{"compound": "Sr2ZnN2", "space_group": "I4/mmm", "method": "r2SCAN+rVV10", "calculated band gap Eg [eV]": 1.11}